Within r²SCAN+rVV10, orthorhombic MgGeN2 in Pna21 is found to have a lattice thermal conductivity along a at 300 K by the Boltzmann equation in r2SCAN of 63.30 W/(m K), a lattice thermal conductivity along b at 300 K by the Boltzmann equation in r2SCAN of 67.07 W/(m K), a lattice thermal conductivity along c at 300 K by the Boltzmann equation in r2SCAN of 68.73 W/(m K), a free path beyond which half of the heat is carried at 300 K by the Boltzmann equation in r2SCAN of 283.2 nm, a mean lattice thermal conductivity with one isotope of each element at 300 K by the Boltzmann equation in r2SCAN of 73.42 W/(m K) and a share of the heat-carrying phonons' scattering that is by four-phonon collisions at 300 K by the Boltzmann equation in r2SCAN of 1.9 %.